Simulation summary

* LiBe2BO4 (I-4): r²SCAN net moment 0.00 μB per atom
* Sn3VO5 (P21/c): r2SCAN+U+rVV10 density 5.80 g/cm³, energy above competing phases 40 meV/atom
* Ca₃GeS₂ (Cmcm): r²SCAN net moment 0.00 μB per atom
* Ti6C (R-3), (11-23) surface: r²SCAN work function 4.00 eV